DFT results

diamond cubic Si (space group Fd-3m), interstitial Ti, charge +1, spin 3/2, about Td symmetry, nucleus: Ti with 10 Si at 2.47 to 2.77 Å, part of the defect and with the most spin by hybrid DFT (HSE06) (remark: transition-metal guests' couplings missed their lab check; much of the isotropic part may be the PAW potential's error; the orbital term is left out, and may be large) -> smallest-magnitude principal value of the ⁴⁷Ti hyperfine tensor 14.1 MHz, ⁴⁷Ti principal hyperfine coupling constant (intermediate in magnitude) 14.1 MHz, largest-magnitude principal value of the ⁴⁷Ti hyperfine tensor 14.1 MHz, core-polarization (CP) term of the ⁴⁷Ti contact hyperfine interaction 26.2 MHz
rutile titanium dioxide, H_i, charge 0, spin 1/2, about C1 symmetry, nucleus: Ti with 6 O at 1.90 to 2.01 Å, 3.56 Å from the atom with the most spin by hybrid DFT (HSE06) (remark: hardly checked against measurements for such a metal; much of the isotropic part may be the PAW potential's error; the orbital term is left out, and may be large) -> smallest-magnitude principal value of the ⁴⁷Ti hyperfine tensor -2.86 MHz, ⁴⁷Ti principal hyperfine coupling constant (intermediate in magnitude) -2.92 MHz, largest-magnitude principal value of the ⁴⁷Ti hyperfine tensor -4.24 MHz, core-polarization (CP) term of the ⁴⁷Ti contact hyperfine interaction 1.15 MHz
β-silicon nitride (space group P63/m), Ti_i, charge 0, spin 1, about Ci symmetry, nucleus: Ti with 6 N at 2.44 to 2.46 Å and 6 Si at 2.71 to 2.81 Å, part of the defect and with the most spin by hybrid DFT (HSE06) (remark: transition-metal guests' couplings missed their lab check; this charge is never the stable one; much of the isotropic part may be the PAW potential's error; the orbital term is left out, and may be large) -> smallest-magnitude principal value of the ⁴⁷Ti hyperfine tensor -4.68 MHz, ⁴⁷Ti principal hyperfine coupling constant (intermediate in magnitude) -12.5 MHz, largest-magnitude principal value of the ⁴⁷Ti hyperfine tensor -19.2 MHz, core-polarization (CP) term of the ⁴⁷Ti contact hyperfine interaction 37.3 MHz
antiferrodistortive strontium titanate, v_Sr, charge -1, spin 1/2, about C1 symmetry, nucleus: Ti with 6 O at 1.85 to 2.08 Å, 2.08 Å from the atom with the most spin, mean of 2 alike by hybrid DFT (HSE06) (remark: this charge is never the stable one; some of the distortion may be the host's own) -> smallest-magnitude principal value of the ⁴⁷Ti hyperfine tensor 2.92 MHz, ⁴⁷Ti principal hyperfine coupling constant (intermediate in magnitude) 3.25 MHz, largest-magnitude principal value of the ⁴⁷Ti hyperfine tensor 3.51 MHz, core-polarization (CP) term of the ⁴⁷Ti contact hyperfine interaction -1.16 MHz